Simulation summary

Formula & Symmetry & Case & Theory & Result \\
\hline
AgAlSe2 & Amm2, #38 & - & PBEsol & density of electronic states g(E) within roughly 0.4 eV on either side of the Fermi level 0.176 states/eV per atom \\
Cu2HfScSi2 & P21/m, #11 & +1.2% biaxial strain in the (100) plane & PET-OMAD-S (machine-learned potential) & V/N 15.2 Å³ per atom \\
ordered CaNiSi0.75Ge0.25 & R3, #146 & +1.5% biaxial strain in the (0001) plane & r2SCAN & V/N 19.5 Å³ per atom \\
PbSSeSn & Pm, #6 & - & HSE06 & calculated bandgap 1.20 eV \\